Simulation summary

formula & symmetry & method & shear modulus [GPa] & tensile modulus [GPa] \\
\hline
double perovskite TaAlSr2O6 & Fm-3m & DFT-r2SCAN & 119 & 296 \\
Co5Fe4 & I4/mmm & DFT-r2SCAN & 121 & 303 \\
ordered Ga0.5Al0.5Sb & R3m & DFT-r2SCAN & 33 & 83 \\
Al4Hf2C5 & R-3m & DFT-r2SCAN & 144 & 348 \\
MgCdGe2As4 & I-4 & r²SCAN+rVV10 & 30 & 77 \\
CuC4H4O4·H2O & P-1 & r²SCAN+rVV10 & 9 & 23 \\
trigonal Ge2Sb2Te5 & - & r²SCAN+rVV10 & 21 & 52 \\
Cd3AuSc4 & P4/mmm & DFT-r2SCAN & 37 & 96 \\
Lu2CaO4 & Pnma & DFT-r2SCAN & 75 & 187.1 \\
TiYO3F & C2/m & DFT-r2SCAN & 43 & 111 \\
InCu4Ca & F-43m & DFT-r2SCAN & 43 & 112 \\
A-site-ordered perovskite Ru4Cu3SrO12 & - & DFT-r2SCAN & 101 & 266 \\
Zr5ScN6 & C2/m & DFT-r2SCAN & 162 & 402 \\
K6MnS4 & P63mc & DFT-r2SCAN & 12 & 32 \\
CaCuAs & P63/mmc & r²SCAN+rVV10 & 52 & 125 \\
CuSrLi3N2 & Imma & DFT-r2SCAN & 37 & 94 \\